Computed values

Q: What does r²SCAN give for BaAgAs in P6̄m2?
A: The net spin moment is 0.0 μ_B/atom.

Task: estimate the r²SCAN result for Gd3Sc3IrPd2 in P-62m.
Answer: net spin moment 2.7 μ_B/atom

Q: What does r2SCAN+U give for the neutral point defect Vac_O in LiFeSnO₄ in Imma (O-rich conditions)?
A: The defect formation energy is 4.4 eV.

Task: estimate the VASP (PBE+U) result for strontium in Al₁Ga₁₆In₁₉N₃₆ of thickness 4 nm.
Answer: trap level above the valence band edge 0.7795 eV, log₁₀ τ_SRH -9.03 s and η_IQE(J = 1000 A/cm²) 8.26 %